Simulation summary

Within AM05, TiNiCuGa (P4mm, #99) (remark: doubtful: it includes the strain energy of another functional's geometry) is found to have a formation energy of -0.28 eV per atom. Pd3NiGe2Si2 (Pm) was studied in AM05, where its formation energy equals -0.49 eV per atom. Within PBE+D3(BJ)+SOC, InGaAs2 (Pmc21, #26) (remark: doubtful: it includes the strain energy of another functional's geometry) is found to have a formation energy of -0.24 eV per atom. Within DFT-PBE, PbSnF4 (R-3m) (remark: doubtful: it includes the strain energy of another functional's geometry) is found to have a formation energy of -2.27 eV per atom. HfTa3Si4 (Pmmm) was studied in DFT-PBEsol, where its formation energy equals -0.36 eV per atom. ScCuMn3O8 (P63mc, #186) was studied in PBE+U, where its formation energy equals -2.12 eV per atom. Within r2SCAN+rVV10, La2FeAl8 (P4/mmm, #123) (remark: doubtful: it includes the strain energy of another functional's geometry) is found to have a formation energy of -0.25 eV per atom. PbCdS2 (P3m1, #156) was studied in PET-OMAD-S (machine-learned potential), where its formation energy equals -0.45 eV per atom. Hg2AsBr (R3m, #160) was studied in DFT (LDA), where its formation energy equals -0.18 eV per atom. Within rVV10, ReTiMo2Te8 (Pmm2, #25) is found to have a formation energy of -0.15 eV per atom. Within DFT-PBEsol, Cs2AgBiCl6 (P4/mmm, #123) is found to have a formation energy of -1.33 eV per atom. Mo6C5 (C2/m, #12) was studied in DFT-r2SCAN (remark: doubtful: it includes the strain energy of another functional's geometry), where its formation energy equals -0.01 eV per atom. La2LuTaO7 (Cmmm, #65) was studied in DFT-PBEsol (remark: doubtful: it includes the strain energy of another functional's geometry), where its formation energy equals -3.29 eV per atom. Within PET-MAD-S 1.6 (machine-learned potential), AuGaSeTe (P3m1, #156) is found to have a formation energy of -0.23 eV per atom. Within PET-OMat-S (machine-learned potential), TaMnNiAl (F-43m, #216) is found to have a formation energy of -0.33 eV per atom. SnGe2C (R3m) was studied in AM05, where its formation energy equals 0.49 eV per atom. Within PBE+D3(BJ), WMo2ReS8 (P3m1) is found to have a formation energy of -0.85 eV per atom. AgNiCu2 (R-3m, #166) was studied in DFT-PBE (remark: doubtful: it includes the strain energy of another functional's geometry), where its formation energy equals 0.15 eV per atom. Within optB88-vdW, WMoTe4 (P21/m, #11) (remark: doubtful: it includes the strain energy of another functional's geometry) is found to have a formation energy of -0.04 eV per atom. SnGeS2Te2 (Pm, #6) was studied in SevenNet-0 (machine-learned potential) (remark: doubtful: it includes the strain energy of another functional's geometry), where its formation energy equals -0.17 eV per atom. Within DFT-PBE, MnSe (Fm-3m, #225) (remark: not the ground state) is found to have a formation energy of -0.33 eV per atom. As measured, MnSe (Fm-3m) has a formation enthalpy of -177.9 kJ/mol, or -0.9219 eV/atom (α, 298 K). Within PBE+U, SbNiO2F2 (C2/c, #15) is found to have a formation energy of -1.93 eV per atom. Within DFT-PBEsol, cubic HfO2 is found to have a formation energy of -3.51 eV per atom. Experiment gives HfO2 (phase not stated) a formation enthalpy of -1113.5 kJ/mol, or -3.8469 eV/atom (298 K). Within DFT-r2SCAN, Ni3CuBi2 (P-6m2, #187) is found to have a formation energy of 0.38 eV per atom.